Within HSE06, C at an interstitial site near the interface between (11-20)-oriented 4H-SiC and its SiO2 overlayer (1.3 Å into the amorphous SiO2 from interface 2, bonded to 1 C + 1 H + 1 O + 1 Si at charge +2, bonded to 1 O + 2 Si at charge -2) (remark: one site in one model; the defect moves or rebonds away from this site; this method missed its lab check) is found to have an effective U for charge state +1 of -0.97 eV.